First-principles data

At the r²SCAN level, Pt$_{5}$Ni$_{2}$B$_{4}$ (C2/m) shows a 11 component of the elastic stiffness tensor in Voigt notation of 334 GPa, a 12 component of the elastic stiffness tensor in Voigt notation of 152 GPa, a 13 component of the elastic stiffness tensor in Voigt notation of 139 GPa, a 22 component of the elastic stiffness tensor in Voigt notation of 228 GPa, a 23 component of the elastic stiffness tensor in Voigt notation of 116 GPa and a 33 component of the elastic stiffness tensor in Voigt notation of 253 GPa.
At the r²SCAN level, Ga$_{2}$Au$_{2}$CaBa (P-3m1) shows a 11 component of the elastic stiffness tensor in Voigt notation of 100 GPa, a 12 component of the elastic stiffness tensor in Voigt notation of 53.4 GPa, a 13 component of the elastic stiffness tensor in Voigt notation of 40.8 GPa, a 33 component of the elastic stiffness tensor in Voigt notation of 62.6 GPa, a 44 component of the elastic stiffness tensor in Voigt notation of 15.4 GPa and a 14 component of the elastic stiffness tensor in Voigt notation of 1.3 GPa.
At the r²SCAN level, ZnPd$_{2}$Hf$_{3}$ (P4mm) shows a 11 component of the elastic stiffness tensor in Voigt notation of 200 GPa, a 12 component of the elastic stiffness tensor in Voigt notation of 104 GPa, a 13 component of the elastic stiffness tensor in Voigt notation of 128 GPa, a 33 component of the elastic stiffness tensor in Voigt notation of 174 GPa, a 44 component of the elastic stiffness tensor in Voigt notation of 65.2 GPa and a 66 component of the elastic stiffness tensor in Voigt notation of 73.6 GPa.
At the r²SCAN level, Ga$_{6}$Ni$_{5}$ (Immm) shows a 44 component of the elastic stiffness tensor in Voigt notation of 92.0 GPa, a 55 component of the elastic stiffness tensor in Voigt notation of 41.2 GPa and a 66 component of the elastic stiffness tensor in Voigt notation of 86.9 GPa.
According to r2SCAN+rVV10, Y$_{2}$PTe (P6$_{3}$/mmc) has a 11 component of the elastic stiffness tensor in Voigt notation of 137 GPa, a 12 component of the elastic stiffness tensor in Voigt notation of 45.2 GPa, a 13 component of the elastic stiffness tensor in Voigt notation of 53.6 GPa, a 33 component of the elastic stiffness tensor in Voigt notation of 145 GPa and a 44 component of the elastic stiffness tensor in Voigt notation of 68.2 GPa.
At the r2SCAN+rVV10 level, C2H6N4O (P21/c) shows a 46 component of the elastic stiffness tensor in Voigt notation of 4.8 GPa.
At the r²SCAN level, Ag$_{2}$La$_{4}$O (I4/mmm) shows a 11 component of the elastic stiffness tensor in Voigt notation of 93.2 GPa, a 12 component of the elastic stiffness tensor in Voigt notation of 38.8 GPa, a 13 component of the elastic stiffness tensor in Voigt notation of 50.4 GPa, a 33 component of the elastic stiffness tensor in Voigt notation of 89.6 GPa, a 44 component of the elastic stiffness tensor in Voigt notation of 13.4 GPa and a 66 component of the elastic stiffness tensor in Voigt notation of 28.5 GPa.
At the r²SCAN level, Al$_{3}$VZr$_{2}$ (R-3m) shows a 11 component of the elastic stiffness tensor in Voigt notation of 233 GPa, a 12 component of the elastic stiffness tensor in Voigt notation of 60.8 GPa, a 13 component of the elastic stiffness tensor in Voigt notation of 61.0 GPa, a 33 component of the elastic stiffness tensor in Voigt notation of 243 GPa, a 44 component of the elastic stiffness tensor in Voigt notation of 106 GPa and a 14 component of the elastic stiffness tensor in Voigt notation of 6.3 GPa.